compound & symmetry & functional & remark & formation enthalpy [eV per atom] \\
\hline
SrCuZn2In & Imm2 & LDA & doubtful: it includes the strain energy of another functional's geometry & -0.20 \\